DFT results

[PET-OMat-S+D3(BJ) (machine-learned potential)] Li3ClI2 (Imm2): energy of formation = -1.65 eV per atom
[r²SCAN+SOC] Ga3SbN3As (P3m1), on the lattice of Ga3AlN3As: density of states within about 0.2 eV of the Fermi level = 0.117 states/eV per atom